First-principles data

YCuZn₅ in P4/mmm by r2SCAN+rVV10+SOC -> atomic volume 16.9 Å³/atom
TaV₅Se₄ in Cmmm by r2SCAN+rVV10 -> atomic volume 16.9 Å³/atom
AgGeSb in P6₃mc by PBEsol -> atomic volume 22.4 Å³/atom
KPbF₃ in Pmmn by PBEsol -> atomic volume 21.0 Å³/atom